Simulation summary

Q: What does transition-state theory on ωB97M-V//r2SCAN+rVV10 give for the reaction Hf-O-H* + AlMe3 → Hf-O-AlMe2* + CH4 (next cycle's ligand exchange; following O-H* + HfCl4 → O-HfCl3* + HCl and then O-HfCl3* + H2O → O-HfCl2(OH)* + HCl and then O-HfCl2(OH)* + H2O → O-HfCl(OH)2* + HCl and then O-HfCl(OH)2* + H2O → O-Hf(OH)3* + HCl; the grafted Hf is bonded to one O and one OH of the surface) on hydroxylated α-cristobalite SiO2(101) with 4.9 single silanols per nm² (1.63 nm² supercell) (remark: r2SCAN+rVV10 missed its lab check on barriers)?
A: The lg(k/s⁻¹), adsorbed state → TS, at 100 °C is 3.7, the lg(k/s⁻¹), adsorbed state → TS, at 200 °C is 5.6, the lg(k/s⁻¹), adsorbed state → TS, at 300 °C is 6.9 and the lg(k/s⁻¹), adsorbed state → TS, at 400 °C is 7.8.

Q: What does HSE06 on r2SCAN geometries give for an O atom (bonded to 2 Ga and 1 Zn at 1.82 to 2.00 Å) in reduced-density amorphous InGaZnO4 (ρ = 5.24 g cm⁻³) (pristine, quenched model 6) (remark: such values missed their lab check; a learned potential made the glass; the sign means little, as η is near 1)?
A: The nuclear quadrupole coupling constant C_Q of ¹⁷O is 4.54 MHz.

Q: What does harmonic transition-state theory on rev-vdW-DF2 give for the H-elimination step cyclo[CCCH2CH2CHCHCH2CH]* → cyclo[CCCH2CH2CCHCH2CH]* + H* on an Ru(0001) slab (remark: this method missed its lab check on barriers)?
A: The decadic logarithm of the forward rate coefficient in s⁻¹ at 200 °C is 11.0, the decadic logarithm of the forward rate coefficient in s⁻¹ at 300 °C is 11.4, the decadic logarithm of the forward rate coefficient in s⁻¹ at 400 °C is 11.7 and the lg(k_rev/s⁻¹) at 300 °C, site-normalised, unit coverages is 8.8.

Task: estimate the r2SCAN on HSE06 geometries result for the (Al_Si–Cr_i) defect complex in diamond cubic Si (space group Fd-3m) (+1 charge state, spin-2, near-Cs symmetry).
Answer: N↑ − N↓ summed over all Al atoms 0.01 electrons, N↑ − N↓ summed over all Cr atoms 3.51 electrons and N↑ − N↓ summed over all Si atoms 0.48 electrons

Q: What does r²SCAN give for F on N's site in wurtzite GaN (space group P63mc) (charge 0) (remark: such values missed their lab check, which had only other elements)?
A: The initial-state Ga 2p core-level binding energy shift relative to the pristine crystal for an atom 1.9 Å from the defect center is 0.53 eV, the initial-state Ga 2p core-level binding energy shift relative to the pristine crystal for an atom 2.0 Å from the defect center is 0.63 eV, the initial-state Ga 2p core-level binding energy shift relative to the pristine crystal for an atom 2.3 Å from the defect center is 0.08 eV, the initial-state Ga 2p core-level binding-energy shift relative to the perfect crystal (single atom 2.8 Å from the defect center, lower value of the 2 inequivalent sites at that distance) is -0.23 eV, the Ga 2p BE shift vs. defect-free bulk in the initial-state approximation (single atom 2.8 Å from the defect centre, higher-valued of 2 environments at this distance) is 0.08 eV and the initial-state Ga 2p core-level binding energy shift relative to the pristine crystal for an atom 3.1 Å from the defect center is 0.03 eV.